Computed values

DFT (r2SCAN) gives YSiB (P-6m2, hexagonal) a resistivity times mean free path along worst axis of 28.2 ×10⁻¹⁶ Ω m².
DFT (r2SCAN) gives PdYSr2O6 (P21/c, monoclinic) a mean Bader basin volume (Sr) of 16.5 Å³, a mean Bader basin volume (Y) of 11.7 Å³, a mean Bader basin volume (Pd) of 10.2 Å³ and a mean Bader basin volume (O) of 13.6 Å³.